compound  space group  case  theory  result
Au  Fm-3m  Sc on Au's site at the 1/2⟨110⟩ edge dislocation, Burgers vector 1/2⟨110⟩, line along ⟨112⟩, glide plane (111), one defect per 10.0 Å of line  DFT (PBEsol)  distance from Sc to its nearest atom (in the bulk) 2.87 Å; Löwdin charge of Sc (in the bulk) 0.18 e
hexagonal SiC  P6₃mc, #186  Sc dopant on the Si sublattice at the C core of the 90° Shockley partial on the basal plane, 4H polytype, Burgers vector 1/3⟨1-100⟩, line along ⟨11-20⟩, glide plane (0001), core structure: glide set, with the single-period reconstruction, one defect per 12.3 Å of line  r2SCAN meta-GGA  distance from Sc to its nearest atom (in the bulk, charge -1) 2.11 Å; Löwdin charge of Sc (in the bulk, charge -1) 1.06 e